Simulation summary

## isolated slab with 6 metal-atom layers built from bulk ferroelectric Pca21 HfO2 in the (100) orientation, polar axis [001], NH3-covered surfaces (2 NH3/25 Å² each)
r2SCAN+rVV10 results
remark: not checked against measurements; it may have no barrier to the lower form; only metastable
surface stress σ_s parallel to the 5.01 Å side of the cell (+ tensile, − compressive): 0.02 N/m
tension-positive surface stress at right angles to the cell's 5.01 Å side: -1.76 N/m
shear surface stress along the 5.01 Å cell edge (absolute value): 2.29 N/m